Computed values

At the r2SCAN, of the electrons alone, at long wavelengths level, Nd8Ti9O24S6 (space group C2/m, no. 12) shows a refractive index (RI) of 2.426 and an optical birefringence of 0.069.
At the r2SCAN, of the electrons alone, at long wavelengths level, LiTlMoO4 (lithium thallium molybdenum oxide) (space group R3, no. 146) shows a refractive index (RI) of 1.799 and an optical birefringence of 0.029.